DFT results

compound & case & functional & remark & pKa at 25 °C \\
\hline
deprotonation of aqueous [Ga(NH$_3$)$_2$(H$_2$O)$_4$]³⁺ to give [Ga(NH$_3$)$_2$(OH)(H$_2$O)$_3$]²⁺ and H⁺ & - & PBE0-D3(BJ)/SMD//B3LYP-D4 with 12 explicit outer waters & the same calculation in ωB97M-V/SMD missed its lab check; the method's mean absolute error on like measurements is 2.2 log units & 1.5 \\
acid ionization [Hf(H$_3$SiO$_4$)(OH)$_3$(H$_2$O)$_2$](aq) ⇌ H⁺(aq) + [Hf(H$_3$SiO$_4$)(OH)$_4$(H$_2$O)]⁻(aq) & ligand, in any protonation state: silicate & PBE0-D3(BJ)/SMD//B3LYP-D4 with no outer waters and a literature proton hydration energy & the same calculation in ωB97M-V/SMD missed its lab check; the method's mean absolute error on like measurements is 4.1 log units & 8.8 \\